According to RPBE//r2SCAN+rVV10, the reaction Si3H8(g) → SiH(SiH3)2* + H* (dissociative adsorption) at two neighbouring rebonded atoms at a step's foot (bare Si and bare Si) on clean vicinal Si(001)-2×1 with rebonded SB steps (4.73 nm² cell) (remark: r2SCAN+rVV10 missed its lab check on barriers; a structure isn't fully relaxed; its electronic state is in doubt; other bonds change too; the steps were kept buckled, though a level form with spins is lower in some methods) has an E_a,rev of 1.85 eV.